Simulation summary

ErGe6Mn6 [P6/mmm]; DFT-r2SCAN (remark: 4f moments left out); net moment: 0.00 μB per atom
O'3-NaNiO2 [C2/m], start: r²SCAN; G₀W₀@r2SCAN; band gap by G0W0 from r2SCAN: 1.13 eV; least direct gap within one spin by G0W0 from r2SCAN: 1.43 eV; splitting of the conduction edge between the spins by G0W0 from r2SCAN: 0.00 eV; splitting of the valence edge between the spins by G0W0 from r2SCAN: 0.00 eV
CaSe4Zn3 [I-42m]; DFT-HSE06; volume: 25.9 Å³ per atom
(210)-oriented spinel GeNi2O4 surface; r2SCAN+U; surface energy: 1.81 J/m²
Sc4P3Se [Cmmm]; isotropic Eliashberg theory in r2SCAN; superconducting temperature by isotropic Eliashberg theory: 0.0 K
InNbS2 [P-6m2]; DFT-PBEsol; resistivity at 300 K: 55.6 μΩ cm
Hf4N2Zn [P63/mmc]; DFT-r2SCAN; density: 12.37 g/cm³; energy above competing phases: 71 meV/atom; cohesive energy: 6.45 eV/atom; states at Fermi level: 0.50 per eV per atom
Ag3AsS4 [I-42m]; r2SCAN+rVV10; net moment: 0.00 μB per atom